Computed values

perovskite gadolinium chromite was studied in r²SCAN (remark: not the ground state), where its largest spin moment on one atom equals 6.930 μB.
Within MS-PBEl, MgMn2O4 [Fddd] is found to have a largest spin moment on one atom of 3.635 μB.
Within r²SCAN+rVV10, the (010) surface of FeNb2O6 [C2/m] (5.6 Å film) is found to have a largest spin moment on one atom of 3.518 μB.
Within GGA-PBEsol, a (110)-oriented surface of MnFeGa [I4mm] (5.5 Å film) (remark: doubtful: the cells may be in different spin or electronic states, so their differences needn't come from the stated change) is found to have a largest spin moment on one atom of 2.364 μB.
Within r²SCAN, a (100)-oriented surface of FeSO$_4$ (ferrous sulfate) [Pmn2$_1$] (11.9 Å film) (remark: not the ground state; doubtful: the result may have an error that comes from the set-up or the analysis) is found to have a largest spin moment on one atom of 3.528 μB.
Sr4HfTi3O11 [Pm] was studied in HSE, where its largest spin moment on one atom equals 0.683 μB.
Within r²SCAN, a (001)-oriented surface of Ta$_2$TiO$_6$ [P4$_2$/mnm] (8.9 Å film) is found to have a largest spin moment on one atom of 0.000 μB.
Within r²SCAN, the (001) surface of AmI2 [P21/c] (11.4 Å film) is found to have a largest spin moment on one atom of 6.918 μB.
vesignieite BaH$_2$Cu$_3$V$_2$O$_{10}$ [C2/m] was studied in r²SCAN (remark: not the ground state), where its largest spin moment on one atom equals 0.714 μB.
A (110)-oriented surface of Co$_2$Pt$_2$NiAl [P4mm] (5.7 Å film) was studied in r²SCAN, where its largest spin moment on one atom equals 2.286 μB.
A neutral Fe-on-Ni antisite (Fe$_{\mathrm{Ni}}$) (site 2 of 2) in FeRhNi$_6$ [P$\bar{6}$m2] (24-atom cell) was studied in HSE, where its largest spin moment on one atom equals 3.456 μB.
A (11$\bar{2}$0)-oriented surface of VCoSi [R$\bar{3}$m] (7.5 Å film) was studied in GGA-PBEsol, where its largest spin moment on one atom equals 1.612 μB.
Within HSE, GdNi$_2$O$_4$ [I4$_1$/a] is found to have a largest spin moment on one atom of 6.943 μB.
Within mBEEF, PbBi$_3$Fe$_3$TiO$_{12}$ [P1] (remark: not the ground state) is found to have a largest spin moment on one atom of 4.079 μB.
Within PBEsol+U, Zn2PbMnO6 [R3] is found to have a largest spin moment on one atom of 2.829 μB.
Within HISS, a neutral Br self-interstitial (Br$_{\mathrm{i}}$) in RbVOBr$_4$ [C2] (28-atom cell) (remark: doubtful: differences from other cells or methods may come from unequal k-meshes, smearings or other settings) is found to have a largest spin moment on one atom of 0.785 μB.
Within r²SCAN, YFeF$_6$ [C2/m] is found to have a largest spin moment on one atom of 4.162 μB.
Within HISS, the (100) surface of Cs2CuMnCl6 [I4/mmm] (7.2 Å film) is found to have a largest spin moment on one atom of 4.118 μB.
NiBiO4 [I41md] was studied in HSE, where its largest spin moment on one atom equals 1.065 μB.
CaCrF$_5$ [C2/c] was studied in GGA-PBEsol, where its largest spin moment on one atom equals 2.466 μB.
Within HSE, the (100) surface of TbAgTe2 [P-421m] (13.9 Å film) (remark: not the ground state) is found to have a largest spin moment on one atom of 5.922 μB.
CdNiF$_4$ [Cmmm] was studied in N12-SX, where its largest spin moment on one atom equals 1.798 μB.
Within HSE, KRhF$_6$ [R$\bar{3}$] is found to have a largest spin moment on one atom of 1.194 μB.
Within r²SCAN+rVV10, a (100)-oriented surface of Sr$_2$MnTeO$_6$ [I4/m] (5.6 Å film) (remark: not the ground state) is found to have a largest spin moment on one atom of 2.445 μB.